Computed values

| formula | system | theory | remark | axial component of the bond's Cartesian interatomic force constant [eV/Å²] |
|---|---|---|---|---|
| AlN(0001) with Al on-top site coverages θ(OH) = 0.75 and θ(H2O) = 0.25 | band of the O-H stretch of weakly hydrogen-bonded OH bonded to Al (the lower in wavenumber of 2 such; 5 modes per cell), 1.0 nm² per periodic cell | r²SCAN+rVV10 | the slab has an unscreened polarization field; noisy force constants | 47.1 |